formula	symmetry	functional	La 5d partial density of states at the Fermi level per eV per La atom	La 4f partial density of states at the Fermi level per eV per La atom	Ag 4d partial density of states at the Fermi level per eV per Ag atom	Al 3p partial density of states at the Fermi level per eV per Al atom
La8Ag2Al	No. 12	r2SCAN	0.83	0.093	0.048	0.27